Computed values

## IrO2/o-Hf0.5Zr0.5O2/IrO2 stack in short circuit ((001)-oriented Pca2_1 film, O-terminated (100) electrodes), 8 cation planes thick, ordered alloy, rutile IrO2 strained to fit the film, abrupt single-domain model, polarization counted from cubic fluorite, with 1/2 O removed and 1/2 F added for each outermost cation at its top interface
PBEsol with a finer k-mesh on r²SCAN+rVV10 geometries results
remark: not checked against measurements; an electrode reconstructed
excess energy of the P↑ state over the P↓ state: 0.28 J/m2